## low quartz (SiO$_{2}$), gallium substitutional on silicon neighboring interstitial hydrogen (Ga$_{\mathrm{Si}}$–H$_{\mathrm{i}}$), charge +1, spin 1/2, about C1 symmetry, nucleus: O with 1 Si at 1.60 Å and 1 Ga at 1.74 Å, 3.01 Å from the atom with the most spin
PBEsol on HSE06 geometries results
remark: HSE06, which gave the structure, may spread the hole too far
isotropic hyperfine parameter a for ¹⁷O: -1.27 MHz
¹⁷O anisotropic hfi parameter (A∥ − a)/2: -13.7 MHz
¹⁷O quadrupolar coupling constant C$_{Q}$: -5.19 MHz
spin density integrated over the atom's Voronoi cell: 0.087 electrons